Simulation summary

ordered GaTe₀.₆₂₅Se₀.₁₂₅S₀.₂₅ in Pm by DFT-LDA (remark: doubtful: it includes the strain energy of another functional's geometry) => formation energy referenced to the Pm phases of Ga₈Te₅Se₃ and Ga₈Te₅S₃ 1.234 meV per atom